Calculated properties

pristine C54 TiSi2(001), B atom (bonded to 3 C, and to Si of the surface) of intact adsorbed BMe3, at a coverage of 0.64/nm²
functional: PBEsol ΔSCF on r2SCAN+rVV10 geometries
remark: its lab check passed, but had no case like this; the thin slab distorts; the surface is metastable, as it has a lower form; a bond of the surface opens
B 1s binding energy (referenced to the Fermi level, calibrated to one measured line): 188.74 eV

Ge(100)(2×1) with 0.5 ML OH and 0.5 ML H paired on each dimer, with OH confined to one side of the row, B atom (in BCl2; bonded to 2 Cl, and to O of the surface) of reacted BCl3 (split into BCl2HO (with OH from the slab, with no bond to the surface) and Cl (on Ge)), at a coverage of 0.78/nm²
functional: HSE06 ΔSCF on r2SCAN+rVV10 geometries
remark: its lab check passed, but had no case like this; other products may be lower; less sure, as electrons probably drifted into a level that the hole pulls down
binding energy E_b of the boron 1s level with respect to the vacuum level of the surface without adsorbates (calibrated to one measured line): 197.45 eV

HfO2/SiO2 (La-doped) on Si(001), added B atom (bonded to 1 O at 1.35 Å and 2 Si at 2.08 Å; 1.0 Å into the Si from the Si/SiO2 interface at the channel's lower face) at a Si dangling bond (backed by two Si and one O) with B in place of the Si (charge 0; 1.0 Å into the Si from the Si/SiO2 interface at the channel's lower face) in a stack
functional: HSE06 ΔSCF
remark: atoms' shifts narrowly missed their lab check; one small model of the interface
B 1s BE (vs. Si VBM, calibrated to one measured peak): 189.72 eV